Calculated properties

According to r2SCAN on HSE06 geometries, B on the Al site neighboring B on the Al site (B_Al–B_Al) in wurtzite AlN [P6₃mc] (charge +1, spin 1/2, about C1 symmetry, nucleus: N with 1 B at 1.66 Å and 3 Al at 1.93 to 1.95 Å, 2.49 Å from the atom with the most spin) has a quadrupole coupling eQVzz/h of ¹⁴N of 1.58 MHz and a net spin on the atom (in its Voronoi cell) of 0.092 electrons. At the DD-r2SCAN level, a vacancy on the Si sublattice neighboring H in an interstitial position (V_Si–Hᵢ) in 4H-CSi [P6₃mc] (on the hexagonal site of Si, net spin 1 μB at charge 0 and 2 μB at charge -1) (remark: may be a broken-symmetry spin state; the spin is unsure; such values missed their lab check) shows an emission width at 0 K (electron capture at charge 0) of 0.34 eV and an emission width at 0 K (hole capture at charge -1) of 0.34 eV. At the r2SCAN meta-GGA level, a Zn atom (bonded to 4 O; 4.00 Å from the defect) at interstitial H (charge -1; as a hydroxyl; nearest metals Zn at 2.2 Å, Zn at 2.3 Å, Zn at 2.3 Å, Zn at 2.4 Å and Zn at 2.5 Å) in amorphous GaZnO_x (Ga/Zn = 1/5) (remark: such values missed their lab check; a learned potential made the glass; it may ionize in a larger cell; metals trap two of the electrons, and in HSE06 such forms are almost never as stable as charge +1) shows a quadrupole coupling C_Q of ⁶⁷Zn of -24.2 MHz and a field-gradient asymmetry η of 0.84. According to r2SCAN meta-GGA, C on the B site neighboring C on the B site (C_B–C_B) in h-BN [P6₃/mmc] (at the measured lattice, charge +1, C2v symmetry, atom: one of the defect's two C, with 3 N as neighbours) has a single-atom (Einstein) wavenumber (stiffest axis, with all other atoms held) of 1171 cm-1, a single-atom (Einstein) wavenumber (middle axis, with all other atoms held) of 1157 cm-1 and a single-atom (Einstein) wavenumber (softest axis, with all other atoms held) of 435 cm-1. At the HSE06 hybrid DFT level, Ge on Zn's site in MgZnO2 [Pmc21] (an ordered alloy) (remark: this charge state isn't settled) shows a distance from the Ge atom to its nearest neighbour, O (charge +2) of 1.77 Å, a displacement of the Ge atom from the lattice site (charge +2) of 0.01 Å, a distance from the Ge atom to its nearest neighbour, O (charge 0) of 1.92 Å and a displacement of the Ge atom from the lattice site (charge 0) of 0.06 Å. According to optB86b-vdW on r2SCAN geometries, Ag on Ni's site in Ni2Al3 [P-3m1] (rich limits set by the pure elements or spontaneous vacancies, ignoring other compounds) (remark: not checked against measurements) has a solution energy (Ni-rich, Ag from bulk Ag) of 1.67 eV and a solution energy (Al-rich, Ag from bulk Ag) of 0.13 eV. At the rev-vdW-DF2 level, Ni(cyclo[C(CHCH3)CHCHCHCH])(EtCp) adsorbed on Ni/Si-terminated NiSi(111) precovered with 1.3 (EtCp) per nm² (1.54 nm² cell) shows a net Bader charge on the adsorbate of -1.96 e, a work function change on adsorption of 0.04 eV and a highest harmonic wavenumber of the adsorbate of 3174 cm-1. At the RPBE//rev-vdW-DF2 level, the reaction Co(tmeda)Cl2(g) + 2/7 (CH3)2NNH2(g) → Co(s) + 6/7 tmeda(g) + 1/7 CH3N(CH3)CHCHN(CH3)CH3(g) + 4/7 HCN(g) + 2 HCl(g) (tmeda: tetramethylethylenediamine) (remark: this method missed its lab check, putting depositions too far uphill) shows an electronic reaction energy of 1.33 eV, a reaction free energy with each gas at 1 bar (200 °C) of -0.55 eV, a reaction free energy with each gas at 1 bar (300 °C) of -0.87 eV and a reaction free energy with each gas at 1 bar (400 °C) of -1.19 eV. At the DD-r2SCAN level, a vacancy on the Zr sublattice (V_Zr) in zircon (O₄SiZr) (net spin 1 μB at charge +1 and 0 μB at charge 0) (remark: such values missed their lab check) shows a vertical emission energy if radiative (electron capture at charge +1) of 4.19 eV, a vertical photoionization energy (electron release from charge 0) of 7.30 eV, a vertical emission energy if radiative (hole capture at charge 0) of 0.38 eV and a vertical photoionization energy (hole release from charge +1) of 3.48 eV. According to r2SCAN molecular dynamics, the recoil ejection of Cl from the surface of amorphous HfO2 with 6.7 OH per nm², then modified (OH replaced by Cl: 5.0 per nm²) (kick along the outward normal to the Cl atom, which has 3 Cl-Hf bonds to the surface and lies 2.01 Å below the highest atom, 1.19 nm² cell at 0 K, one trajectory after a recoil of 7.69 eV) (remark: the fragment may still share charge with the slab where its flight was stopped; a learned potential made the glass) has a greatest force pulling the Cl back of 2.50 eV/Å, a rise of the Cl at the greatest force of 0.97 Å, an angle of its flight from the normal (as the Cl comes clear) of 2 degrees, a kinetic energy of its lateral motion (as the Cl comes clear) of 0.00 eV, a kinetic energy of the slab (as the Cl comes clear) of 0.60 eV and a largest displacement in the slab (as the Cl comes clear) of 1.80 Å. At the HISS level, interstitial B near the interface of HfO2/SiO2 on Si(001) (model 2) (0.0 Å into the amorphous SiO2 from interface 3, the second interface of SiO2 with HfO2, bonded to 2 O at charge +3, bonded to 2 Hf + 1 O at charge -1) (remark: one site in one model; one charge is only metastable; includes a wider rearrangement of the stack; the defect moves or rebonds away from this site; not converged with the cell's size; its depth differs with its charge; the same calculation in HSE06 missed its lab check) shows a transition level above valence band of Si (+3/+1) of -0.70 eV, a transition level above valence band of Si (+2/+1) of -1.47 eV, a transition level above valence band of Si (+1/0) of 3.54 eV and a transition level above valence band of Si (+1/-1) of 2.70 eV. According to r2SCAN with half a core hole, the mean spectrum of 8 random O atoms in amorphous In-Ga-Zn-O (In:Ga:Zn = 1:1:4) (defect-free, quenched sample 5, 1 eV broadening, energy scale calibrated to ZnO's measured peak) (remark: not checked against measurements; a learned potential made the glass) has a peak cross-section of the O K-edge absorption (the only peak) of 1.00 Mb. According to r2SCAN meta-GGA, an In atom (bonded to 4 O; to 5 O without the defect; 3.63 Å from the defect) at an O vacancy (charge +2; the missing O was bonded to 2 In and 1 Zn; nearest metals Zn at 1.7 Å, In at 2.5 Å, In at 2.6 Å, In at 3.4 Å and In at 3.5 Å) in amorphous In-Ga-Zn-O (In:Ga:Zn = 10:1:1) (remark: not checked against measurements; a learned potential made the glass; without the cell's charged background, about 0.2 eV higher per unit of positive charge; with the core hole its sign may differ) has an initial-state In 1s binding-energy shift (relative to its element's mean in the defect-free film) of 0.39 eV and an initial-state In 1s binding-energy shift (relative to the same atom without the defect) of 0.21 eV. At the PBEsol ΔSCF on r2SCAN+rVV10 geometries level, an O atom (in HO4Ru; bonded to Ru, and to Si of the surface; O-Ru 2.05 Å, O-surface Si 1.61 Å; one of 2 alike) of reacted RuO4 (split into HO3Ru (with H from the slab, on Si) and O (on Si)) on Si(110):H with a single H on every topmost Si atom (coverage 0.80 per nm²) (remark: not checked against measurements; other products may be lower) shows a core-level O 1s binding-energy shift (relative to O bonded to Ru in gaseous RuO4) of -5.23 eV. According to r2SCAN+rVV10, CH₄ adsorbate on a substrate-free MoSe₂ monolayer (coverage 0.66 per nm², intact) has a shortest nonbonded distance from adsorbate C to surface Se of 3.87 Å and a largest change in C-H bond length on adsorption of 0.002 Å. At the LAK on r2SCAN geometries level, an O atom (neighbours Ga at 1.84 Å (which has 4 O), Ga at 1.93 Å (5 O), Ga at 1.96 Å (3 O); 3.06 Å from the defect) at an O vacancy with one H 3.7 Å away (charge 0; as H on metal; the missing O was bonded to 3 Ga; the metals nearest to the vacant site are Ga at 1.8 Å, Ga at 1.9 Å, In at 2.7 Å, Ga at 2.9 Å and Ga at 3.8 Å) in amorphous In-Ga oxide (In:Ga = 1:2) (remark: a learned potential made the glass; this form is never the stable one in HSE06) shows a net s spin on the atom (in its PAW sphere) of 0.007 electrons and a net p spin on the atom (in its PAW sphere) of 0.046 electrons.